Simulation summary

At the GGA-PBEsol level, Ag<sub>3</sub>Cd<sub>3</sub>In (#40) shows a bulk modulus of 84 GPa.
According to isotropic Eliashberg theory in r²SCAN, BaCaAg<sub>4</sub> (#191) (spin-orbit: if heavy) has a superconducting temperature by isotropic Eliashberg theory of 0.0 K.
At the r²SCAN+rVV10 level, CaZnBr<sub>4</sub> (#62) shows a formation energy of -1.62 eV per atom.
At the r²SCAN level, Mg3TiVN5 (P21) shows a calculated band gap of 2.60 eV.
According to r²SCAN with spin-orbit coupling, by independent particles and with the shift to HSE06's gap, GaGeSe (#164) (gap: HSE06, wavelength: 589, thickness: 500) has a spread of the onset of absorption between polarisations with spin-orbit coupling of 1.32 eV, an absorption coefficient at 589 nm with spin-orbit coupling of 2.63 per μm, a limiting solar efficiency of a film 500 nm thick with spin-orbit coupling of 22.5 % and an electronic permittivity by independent particles with spin-orbit coupling of 8.91.
At the r²SCAN+rVV10 level, MgBeTeS (#160) shows a calculated band gap of 2.53 eV.
At the r²SCAN, at 300 K with vibrations level, ScCoC2 (P4/nmm) shows a volume at 300 K with vibrations by r2SCAN of 10.11 Å³ per atom.
At the r²SCAN level, AuO (#15) shows a formation energy of -0.12 eV per atom.